the study of adsorption in HSE06+D4 (starting from r²SCAN+rVV10's structures) run on MgIn₂SnN₄ (I4̄), (100) slab finished: energy change on oxygen adsorption using the HSE06 hybrid functional with Grimme's D4 dispersion = -0.58 eV